Calculated properties

| Formula | Case | Theory | Remark | Result |
|---|---|---|---|---|
| amorphous In-Ga-Zn oxide (In:Ga:Zn = 2:2:1) | In atom (bonded to 6 O; 2.87 Å from the defect) at interstitial H (charge +1; as a hydroxyl; nearest metals Ga at 2.4 Å, Zn at 2.6 Å, In at 2.7 Å, Ga at 2.8 Å and In at 2.9 Å) | HSE06 on r2SCAN geometries | such values missed their lab check, which had only other elements; a learned potential made the glass | quadrupole coupling C_Q of ¹¹⁵In -162 MHz |
| InGaZnO4 in the amorphous phase | In atom (bonded to 5 O; 3.87 Å from the defect) at interstitial H (charge -1; as H on metal; nearest metals Ga at 1.7 Å, Zn at 1.7 Å, Ga at 3.0 Å, In at 3.3 Å and Ga at 3.4 Å) | r2SCAN | such values missed their lab check, which had only other elements; a learned potential made the glass; the structure isn't a minimum in HSE06; usually not the lowest form at this charge | quadrupole coupling C_Q of ¹¹⁵In -234 MHz; field-gradient asymmetry η 0.74 |
| amorphous mixed oxide of indium, gallium and zinc in the atomic proportions 10:1:1 | In atom (bonded to 5 O; 2.91 Å from the defect) at interstitial H (charge +1; as a hydroxyl; nearest metals Zn at 2.2 Å, In at 2.5 Å, In at 2.6 Å, In at 2.7 Å and In at 2.9 Å) | LAK on r2SCAN geometries | such values missed their lab check, which had only other elements; a learned potential made the glass | quadrupole coupling C_Q of ¹¹⁵In 198 MHz |
| amorphous indium gallium oxide with an atomic In:Ga ratio of 3:1 | In atom (bonded to 5 O at 2.06 to 2.21 Å), quenched structure 1, no defects | r2SCAN | such values missed their lab check, which had only other elements; a learned potential made the glass | quadrupole coupling C_Q of ¹¹⁵In -224 MHz; field-gradient asymmetry η 0.89 |